transition-state theory on RPBE//r2SCAN+rVV10 gives the etch step Cl2(g) → Cl (on its neighbour Si) + Cl (on the site's own Si), with the surface's Si-Si (the named bond) parted (the first reaction of Cl2 near the Si-Si dimer bond of (*Si)2(*SiH)SiH) on dimer-reconstructed Si(100)-(2×1) surface with each dimer atom capped by one H (1.18 nm² cell) (remark: r2SCAN+rVV10 missed its lab check on barriers; another bond may react more easily) a log10(rate/s⁻¹) per free site, from the gas at 1 Torr and 25 °C of -6.3, a log10(rate/s⁻¹) per free site, from the gas at 1 Torr and 250 °C of -2.3 and a log10(rate/s⁻¹) per free site, from the gas at 1 Torr and 600 °C of -0.1.